First-principles data

Formula  Space group  Case  Functional  Remark  top zone-centre optical mode [cm-1]
ordered Cd₀.₈Zn₀.₂O  I4, No. 79  -  MACE-MPA-0 (machine-learned potential)  without LO-TO splitting  407
Cu3Bi  I4/mmm  -  hybrid DFT (HSE06)  without LO-TO splitting  146
FePt2Ni6  C2/m  -  EAM (force field)  without LO-TO splitting  290
CuAlSeS  P-4  -  PET-MAD-S 1.6 (machine-learned potential)  without LO-TO splitting  427
MgZrHg  P4/nmm  -  DFT (PBEsol)  without LO-TO splitting  227
Cd3Hg3S2Te4  Pm  -  Stillinger-Weber (force field)  without LO-TO splitting  332
GaScBi2  Ama2  -  PET-OMAD-S (machine-learned potential)  without LO-TO splitting  204
Ga₂BN₃  Imm2, No. 44  at 2.5 GPa  DFT (r2SCAN)  without LO-TO splitting  915
SbPOCl8  Pnma  at 0.5 GPa  rVV10  without LO-TO splitting  1088
Ni₂AuAgSb₄  P2/m, No. 10  -  DFT (PBEsol)  without LO-TO splitting  212
CsLaS₂  R3̄m, No. 166  +0.8% biaxial strain in the (11-20) plane  DFT (PBEsol)  without LO-TO splitting  238
AgCu₈  P3̄1m, No. 162  -  PET-OMat-S (machine-learned potential)  without LO-TO splitting  222
Fe₂Pd₅  C2/c, No. 15  -  EAM (force field)  without LO-TO splitting  225
Al7PAs4Sb2  R3m  -  PET-MAD-S 1.6 (machine-learned potential)  without LO-TO splitting  438
Co₅Hg  Cmmm, No. 65  -  DFT (PBEsol)  without LO-TO splitting  275
BaTa₂As₂O₁₁  R3̄m, No. 166  -  SevenNet-l3i5 (machine-learned potential)  without LO-TO splitting  1004
C₃H₇NO₂Te  P2₁2₁2₁, No. 19  -  MACE-MPA-0+D3(BJ) (machine-learned potential)  doubtful: it relaxed to a cell whose proportions differ from the given one's by over 8%; without LO-TO splitting  3172
InGa5B2N8  R3m  -  PET-OMat-S (machine-learned potential)  without LO-TO splitting  1120
C₈H₁₈N₂Te₄  C2/m, No. 12  at 0.5 GPa  HSE06+D3(BJ)  without LO-TO splitting  3151
LaScO₃ (lanthanum scandium oxide)  P3m1, No. 156  -  DFT (PBEsol)  without LO-TO splitting  576
Cs₄HgP₂  R3̄m, No. 166  -  DFT (PBEsol)  without LO-TO splitting  320
CSe2  P42/mnm  at 1.5 GPa  rVV10  without LO-TO splitting  1237
Ti₃FeCu  Fmmm, No. 69  -  PET-OMat-S (machine-learned potential)  without LO-TO splitting  321
MgHg2STe2  P3m1  -  DFT (PBEsol)  without LO-TO splitting  244
Be₄ZnTe₅  I4̄m2, No. 119  -  PET-OMat-S+D3(BJ) (machine-learned potential)  without LO-TO splitting  535
Nb₂WVO₈  Cmmm, No. 65  -  DFT (PBEsol)  not the ground state; doubtful; without LO-TO splitting  714
Ti₂Cu₃Ni  Cmmm, No. 65  -  DFT (PBEsol)  without LO-TO splitting  266
Hf₂TaGe₂  P4/mbm, No. 127  -  DFT (PBEsol)  without LO-TO splitting  277
Pd₇Al₃  C2/m, No. 12  -  DFT (PBEsol)  without LO-TO splitting  317
ordered Cd₀.₂Hg₀.₈Se  I4̄, No. 82  -  PET-OMAD-S (machine-learned potential)  without LO-TO splitting  183
NpSbS  P4/nmm, No. 129  -  hybrid DFT (HSE06)  doubtful; without LO-TO splitting  246
KLiTlSb  R3m  -  PBEsol+D3(BJ)  without LO-TO splitting  387